formula & case & functional & remark & effect of solute on work of separation, per solute atom, Rice-Wang (positive = cohesion-enhancing, negative = embrittling), TiN-side fracture surface carrying the solute [eV] \\
\hline
Ti substituting for W at the coincidence interface of tetragonal WSi2(110) with Ti-terminated TiN(111) & one impurity atom per 0.71 nm², near-coincidence match of 4:9 surface cells, in-plane rotation 0.2°, misfit accommodated by straining TiN 1.2% and 0.4% & RPBE & the same calculation in r2SCAN missed its lab check; an idealized interface, with no sites tried inside the TiN; the conductor would break within itself first & 2.13 \\